With DFT-HSE06, we obtain for K2Cd2O3 (space group #14) a theoretical VBM–CBM gap of 1.96 eV. Calculations on LiHf4IrBi2 (space group #140) (ISPIN = 1) with DFT-r2SCAN yield a theoretical VBM–CBM gap of 0.00 eV. Calculations on the (210) surface of vacancy-ordered double perovskite K2TiCl6 (space group Fm-3m) with r2SCAN+rVV10 yield a surface energy of 0.32 J/m2. With DFT-r2SCAN, we obtain for RhIn2(0 0 1) surface (space group #70) a surface energy of 0.93 J/m2.